Simulation summary

## unsupported 6-cation-layer ZrO2 (-111) slab cleaved from the monoclinic P21/c phase, with 2 H2O taken up on each face, doped with 1 Al for Zr and 1 interstitial H per 44 Å² cell, dopants in the outermost cation layer
r2SCAN on r2SCAN+rVV10 geometries results
remark: not checked against measurements
energy to incorporate Al from α-Al₂O₃ and H2O while expelling monoclinic ZrO2: 0.169 eV per Al